DFT results

Within r²SCAN, rhombohedral IrNi3Ca2 (#166) is found to have a cohesive energy including spin-orbit coupling of 4.32 eV atom⁻¹.
Within r²SCAN, ZrFeIrAl (F-43m) is found to have a cohesive energy including spin-orbit coupling of 5.68 eV atom⁻¹.
triclinic C24H24Cl2N8O4Pt (#2) was studied in r2SCAN+rVV10, where its cohesive energy including spin-orbit coupling equals 4.98 eV atom⁻¹.
orthorhombic platinum(II) sulfate (#23) was studied in r2SCAN+rVV10, where its cohesive energy including spin-orbit coupling equals 4.23 eV atom⁻¹.
Within r²SCAN, monoclinic IrNiLa4 (#12) is found to have a cohesive energy including spin-orbit coupling of 4.80 eV atom⁻¹.
Within r2SCAN+rVV10, orthorhombic HfNF (#59) is found to have a cohesive energy including spin-orbit coupling of 6.82 eV atom⁻¹.
monoclinic PtS2Cl8 (#14) was studied in r2SCAN+rVV10, where its cohesive energy including spin-orbit coupling equals 2.51 eV atom⁻¹.
monoclinic V2HfLi3S6 (#12) was studied in r²SCAN, where its cohesive energy including spin-orbit coupling equals 4.69 eV atom⁻¹.
Within r²SCAN, tetragonal HfP2S6 (#84) is found to have a cohesive energy including spin-orbit coupling of 4.15 eV atom⁻¹.
hexagonal WV3S6 (#182) was studied in r²SCAN, where its cohesive energy including spin-orbit coupling equals 4.85 eV atom⁻¹.
monoclinic W2ScYN6 (#15) was studied in r²SCAN, where its cohesive energy including spin-orbit coupling equals 6.35 eV atom⁻¹.
Within r²SCAN, orthorhombic LiHfCO7P (#31) is found to have a cohesive energy including spin-orbit coupling of 6.03 eV atom⁻¹.
Within r²SCAN, trigonal sodium hexafluoroplatinate (#150) is found to have a cohesive energy including spin-orbit coupling of 3.72 eV atom⁻¹.
Within r²SCAN, orthorhombic TaRhO4 (#65) is found to have a cohesive energy including spin-orbit coupling of 6.17 eV atom⁻¹.
Within r²SCAN, cubic ZnPtTiMg (#216) is found to have a cohesive energy including spin-orbit coupling of 3.83 eV atom⁻¹.
Within r2SCAN+rVV10, gamma-Hf(H2PO4)(PO4)·2H2O is found to have a cohesive energy including spin-orbit coupling of 4.98 eV atom⁻¹.